DFT results

According to rev-vdW-DF2, CdGa2SiO6 [P-6m2] has a density of states within about 0.2 eV of the Fermi level of 0.069 states/eV per atom.